Computed values

gas-phase reaction MnCp2 + H2O → MnCp(OH) + CpH | PBE0-D3(BJ) (remark: not checked against measurements; the saddle lies below the separated products; a ground state's spin is unsure; the barrier from the reactants' complex may be much higher) | activation enthalpy at 298 K (one step, from separated reactants): 23.2 kJ/mol | activation entropy at 298 K and 1 bar (one step, from separated reactants): -157 J/(mol K)
vapor-phase conversion of ZrCl₄ to Zr(N(CH₃)₂)Cl₃ by ligand exchange with SiH₃N(CH₃)₂ (byproduct SiH₃Cl) | PBE0-D3(BJ)//ωB97X-D3(BJ) (remark: not checked against measurements) | activation enthalpy at 298 K (from separated reactants, singlet path): 19.2 kJ/mol